Calculated properties

tetragonal MgY2Sc(1 1 0) surface (P4/mmm), d_slab = 7.4 Å; LDA; work function 3.37 eV
trigonal Zn2InSb2(11-20) surface (P-3m1), d_slab = 4.3 Å; HSE06 (remark: doubtful); work function 4.71 eV
tetragonal Rh2Pt3(0 0 1) surface (I4/mmm), d_slab = 9.7 Å; AM05; work function 5.37 eV
Ag4SnSe5, (001)-cut slab, about 8 Å thick, with zirconium in place of the outermost tin; PBEsol; work function 5.28 eV
hexagonal CrRu3(0001) surface (P6_3/mmc), d_slab = 4.2 Å; r2SCAN; work function 4.89 eV
Fe3Co2Ni2 (R3m), (11-20) surface, 4.9 Å film; PBEsol; work function 4.37 eV
ScTe3, neutral Sc vacancy in a sheet, 32-atom cell; LDA (remark: doubtful); work function 4.98 eV
orthorhombic ScAgGa(1 0 0) surface (Immm), d_slab = 4.5 Å; vdW-DF2; work function 4.09 eV
monoclinic YWO4(0 1 0) surface (C2/c), d_slab = 5.5 Å; SG4 (remark: doubtful: the cell's symmetry or starting geometry may have kept it from a lower structure); work function 3.16 eV
rhombohedral Ti2Ru3Sb2(11-20) surface (R3m), d_slab = 6.5 Å; N12; work function 3.84 eV
trigonal BaMgAu2Al2(11-20) surface (P-3m1), d_slab = 6.7 Å; r2SCAN+D4; work function 3.63 eV
trigonal KBiS2(10-10) surface (P-3m1), d_slab = 3.5 Å; MS1; work function 5.01 eV